Formula	Space group	Case	Functional	Remark	Result
TaNbIr<sub>6</sub>	P-6m2	(0001) in-plane biaxial strain of +1.5%	r²SCAN	-	near-Fermi-level density of states (DOS, window half-width ≈ 0.2 eV) 0.350 states/eV per atom; strain energy E<sub>s</sub> 14.38 meV/atom; average of the two in-plane principal stresses (tension taken as positive) 9.904 GPa
In<sub>4</sub>NAs<sub>2</sub>Sb	R3m	-	HSE	-	near-Fermi-level density of states (DOS, window half-width ≈ 0.2 eV) 0.089 states/eV per atom
Y<sub>4</sub>Hf<sub>3</sub>	I4/mmm	-	HSEsol	doubtful: it relaxed to a cell whose proportions differ from the given one's by over 8%	near-Fermi-level density of states (DOS, window half-width ≈ 0.2 eV) 0.993 states/eV per atom
Mn<sub>2</sub>Ru<sub>5</sub>Co	P3m1	cell parameters taken from Mn<sub>2</sub>Fe<sub>5</sub>Co	GGA-PBEsol	-	near-Fermi-level density of states (DOS, window half-width ≈ 0.2 eV) 0.798 states/eV per atom
AgTeS2	Pmn21	at 3 GPa	vdW-DF-C09	-	near-Fermi-level density of states (DOS, window half-width ≈ 0.2 eV) 0.240 states/eV per atom
AgSn<sub>4</sub>	Ccce	-	HSE	doubtful	near-Fermi-level density of states (DOS, window half-width ≈ 0.2 eV) 0.401 states/eV per atom
TaW<sub>2</sub>B<sub>4</sub>	Immm	[100]–[010] shear strain: +1.12%	GGA-PBEsol	-	near-Fermi-level density of states (DOS, window half-width ≈ 0.2 eV) 0.306 states/eV per atom; strain energy E<sub>s</sub> 1.020 meV/atom; shear stress component 2.993 GPa
Zr<sub>4</sub>GeC<sub>2</sub>Se	P-6m2	-	GGA-PBEsol	-	near-Fermi-level density of states (DOS, window half-width ≈ 0.2 eV) 0.346 states/eV per atom; G<sub>VRH</sub> 105.2 GPa; VRH Young's modulus 258.5 GPa; C11 276.6 GPa; C12 85.86 GPa; C13 103.1 GPa
Au5Ag4Bi	P3m1	-	vdW-DF-C09	-	near-Fermi-level density of states (DOS, window half-width ≈ 0.2 eV) 0.307 states/eV per atom
CoPt5	C2/m	at 16 GPa	GGA-PBEsol	-	near-Fermi-level density of states (DOS, window half-width ≈ 0.2 eV) 1.282 states/eV per atom; spin polarization around the Fermi energy -17.91 %; G<sub>VRH</sub> 113.5 GPa; VRH Young's modulus 307.5 GPa; largest atomic spin magnetic moment 1.947 μ_B; VRH Poisson's ratio 0.355
Sc<sub>3</sub>Au<sub>2</sub>Ga<sub>4</sub>	C2/m	-	PBEsol+D3(BJ)-ATM	-	near-Fermi-level density of states (DOS, window half-width ≈ 0.2 eV) 0.547 states/eV per atom
LaV<sub>2</sub>Si<sub>2</sub>C	P4/mmm	cell parameters taken from LaW<sub>2</sub>Si<sub>2</sub>C	r2SCAN+rVV10	-	near-Fermi-level density of states (DOS, window half-width ≈ 0.2 eV) 0.674 states/eV per atom